Computed values

According to BLYP, EuCdGeSe4 in Ama2 has a volume of 30.4 Å³ per atom.

At the B3LYP level, zinc-blende GaAs in F-43m shows a Debye temperature of 344 K. As measured, it has a Debye temperature of 344 K (cubic).